Simulation summary

## ordered W0.25Mo0.75S1.25Se0.75 (Cm), substitutional Sb on the Mo site (Sb_Mo) (site 1 of 3), 1 of 6 replaced
GGA-PBE results
remark: doubtful: it includes the strain energy of another functional's geometry
substitution energy: 5.44 eV